{"formula": "SrIn2P2", "sg": "P63/mmc", "case": "start: r²SCAN, carriers: holes", "xc": "G0W0 from r²SCAN", "single-shot GW effective mass of holes in the lightest direction [m_e]": 0.09, "hole mass m_h at the G_0W_0 level (max. over directions) [m_e]": 0.64, "assured G0W0 hole DOS effective mass [m_e]": 0.31, "N_v*K* (holes, G_0W_0)": 1.9, "assured p-type complexity factor calculated with G0W0": 1.9}
{"formula": "monoclinic Cu22 O1 Te16", "sg": "Cm, no. 8", "case": "wavelength: 633, thickness: 10", "xc": "r²SCAN, for the best-conducting or the mean polarisation", "remark": "above a zero of ε1 at 1.86 eV that is too damped to count", "first plasmon energy E_p (best-conducting or mean polarisation) [eV]": 15.64}
{"formula": "alpha-Cr", "case": "NM calculation", "xc": "r2SCAN", "ΔE_f [eV per atom]": 0.26}
{"formula": "monoclinic Al1 Hf1 In1 Si4 Y3", "sg": "Pm, no. 6", "case": "(101̄) surface plane", "xc": "r2SCAN", "γ_surf [J/m^2]": 1.01}
{"formula": "Ca2FeOsO6", "sg": "Pna21", "xc": "r²SCAN+U", "bulk modulus [GPa]": 174}
{"formula": "Cs2KFeF6", "sg": "Fm-3m", "xc": "r2SCAN", "ΔE_f [eV per atom]": -2.96}
{"formula": "triclinic Al1 Br4 Cl2 H8 Li1 O8 Zn3", "sg": "P1, no. 1", "xc": "r²SCAN+rVV10", "D_calc [g/cm³]": 3.42, "ΔE vs. competing phases [meV per atom]": 22, "E_coh per atom [eV per atom]": 3.57}
{"formula": "cubic Ir6 Ru1 V1", "sg": "Fm3̄m, no. 225", "xc": "r2SCAN", "width of the photon-energy range with indefinite permittivity [eV]": 0.00, "C*_ab": 1, "L*": 87, "CIELAB a*": 0.00, "CIELAB b*": -1, "minimum ħω_p over polarizations [eV]": 7.50}
{"formula": "Cr3Co2CP", "sg": "Fd-3m", "xc": "r2SCAN", "shear modulus μ [GPa]": 124, "modulus of elasticity [GPa]": 310}
{"formula": "hexagonal Mg1 Na2 Si1", "sg": "P6₃/mmc, no. 194", "case": "temperature: 600, bands: hse06, carriers: holes, doping: 19", "xc": "strained cells' levels (r²SCAN, without spin-orbit coupling)", "hole deformation potential Ξ_h [eV]": 2.0}
{"formula": "rhombohedral N2 Ti1 V1", "sg": "R3̄m, no. 166", "xc": "r2SCAN", "volume [Å3/atom]": 9.3}
{"formula": "rhombohedral Cu3 Hf1 I1 Te3", "sg": "R3m, no. 160", "xc": "HSE06", "calculated energy band gap [eV]": 1.93}
{"formula": "orthorhombic GeS", "case": "carriers: electrons", "xc": "HSE06", "minimum direct CB1–CB2 splitting near the CBM (HSE06, up to 5 eV) [eV]": 1.29, "in-plane electron effective mass anisotropy m*_max/m*_min (HSE06)": 5.6, "HSE06 conduction-band effective mass m* along the light-mass direction in the layer plane [m_e]": 0.13}
{"formula": "Ba3SbN", "sg": "P63/mmc", "case": "(10-10) surface", "xc": "r2SCAN", "γ_surf [J/m^2]": 0.52}
{"formula": "GeB2As4O11", "sg": "C2", "xc": "HSE06", "remark": "without LO-TO splitting", "highest-frequency Γ mode without LO–TO splitting [1/cm]": 1438}
{"formula": "rhombohedral Br1 Cu3 K2 S2", "sg": "R3̄m, no. 166", "xc": "the Wannier-Mott model (on r²SCAN's masses and permittivity)", "excitonic binding energy E_B from the Mott–Wannier model [eV]": 0.216, "Wannier-Mott exciton radius [Å]": 7.6}
{"formula": "cubic ordered Ga₀.₂₅Al₀.₇₅As", "sg": "P4̄3m, no. 215", "xc": "HSE06", "calculated E_g (direct) [eV]": 2.09, "calculated band gap with SOC [eV]": 1.82, "lab value": "Ga0.25Al0.75As (alloy, F-43m): smallest direct gap = 2.42 eV (300 K, Schottky barrier photoresponse), band gap = 2.0 eV (300 K, indirect, Schottky barrier photoresponse)"}
{"formula": "tetragonal Al2 Ge1 Hf1", "sg": "I4/mmm, no. 139", "case": "(112) surface plane", "xc": "r2SCAN", "work function Φ [eV]": 4.31}
{"formula": "orthorhombic Ga3 N6 Na1", "sg": "Pmn2₁, no. 31", "xc": "QSGW with the vertex", "E_g (QSGW with vertex corrections) [eV]": 4.41, "minimum vertical gap E_g,dir at the vertex-corrected QSGW level [eV]": 4.41}
{"formula": "hexagonal Hf1 Mg1 N3 Ta1", "sg": "P6₃mc, no. 186", "case": "(101̄1) surface plane", "xc": "r2SCAN", "γ_surf [J/m^2]": 2.36}
{"formula": "orthorhombic Ag2 H2 Pt1", "sg": "Cmcm, no. 63", "case": "(010) surface plane", "xc": "r²SCAN+D4", "work function Φ [eV]": 4.64}
{"formula": "rock-salt ThP", "xc": "r2SCAN", "magnetization M [Bohr magnetons per atom]": 0.00}
{"formula": "tetragonal Ba1 Ce2 O2 Te2", "sg": "I4/mmm, no. 139", "xc": "HSE06", "calculated E_g (direct) [eV]": 1.88}
{"formula": "tetragonal Ca1 Se1 Sn1 Te1", "sg": "P4/nmm, no. 129", "xc": "r²SCAN+rVV10", "D_calc [g/cm³]": 5.18, "E_coh per atom [eV per atom]": 3.95}
{"formula": "orthorhombic Al5 La1 Mg7", "sg": "Imm2, no. 44", "xc": "r2SCAN", "shear modulus μ [GPa]": 35, "modulus of elasticity [GPa]": 86}
{"formula": "Ni7O6(SeO4)", "sg": "R-3m", "xc": "r²SCAN+U", "shear modulus μ [GPa]": 79, "modulus of elasticity [GPa]": 201}
{"formula": "tetragonal Sb2 Zn1", "sg": "P4₁2₁2, no. 92", "case": "(001) surface plane", "xc": "r2SCAN", "IP [eV]": 4.62}
{"formula": "tetragonal Au1 B1 Ca1 Pt2", "sg": "P4mm, no. 99", "xc": "PBEsol", "minimum eigenvalue of the electron-phonon resistivity tensor ρ_e-ph at 300 K [μΩ-cm]": 7.18, "maximum-to-minimum directional resistivity ratio": 1.04, "ρ_ph(77 K) from Ziman's resistivity formula [μΩ-cm]": 1.29, "temperature coefficient of the phonon-limited resistivity at 300 K [% per K]": 0.381, "electron mean free time in the Drude model at 300 K [fs]": 37.5, "plasma frequency (PBEsol) [eV]": 4.21}
{"formula": "cubic spinel ZnIn₂O₄", "case": "(210) surface plane", "xc": "r2SCAN", "γ_surf [J/m^2]": 1.34}
{"formula": "monoclinic ordered Mg₀.₅Hg₀.₅Sb", "sg": "P2₁/c, no. 14", "xc": "r²SCAN+rVV10", "ΔE_f [eV per atom]": -0.13}
{"formula": "trigonal Ga3 Li2 Ni1", "sg": "P3̄m1, no. 164", "xc": "r2SCAN", "D_calc [g/cm³]": 5.96, "ΔE vs. competing phases [meV per atom]": 100, "E_coh per atom [eV per atom]": 3.01, "DOS(E_F) [per eV per atom]": 0.33}
{"formula": "triclinic Ag2 Be1 O4 Si1", "sg": "P1, no. 1", "xc": "HSE06", "calculated E_g (direct) [eV]": 2.82}